DFT results

Within PET-OMat-S (machine-learned potential), a (001) slab of manganese telluride (MnTe2) in Fd-3m (slab thickness = 10.9 Å) is found to have a surface energy of 0.29 J m-2.